{"formula": "Cd3Hg5S6Se2", "sg": "P3m1, #156", "xc": "DFT (PBEsol)", "energy of formation [eV/atom]": -0.35}
{"formula": "CsSrH2F", "sg": "P4/mmm, #123", "case": "external pressure of 1 GPa", "xc": "BEEF-vdW", "lowest optical phonon at the zone centre (negative if imaginary) [cm⁻¹]": 63.07}
{"formula": "BeZnSn2As4", "sg": "I-42m", "xc": "PET-OMAD-S (machine-learned potential)", "remark": "without LO-TO splitting", "top optical phonon [cm-1]": 496}
{"formula": "Cu2ZnPbO4", "sg": "C2/m", "xc": "DFT-LDA", "remark": "doubtful: it includes the strain energy of another functional's geometry", "energy of formation [eV/atom]": -1.08}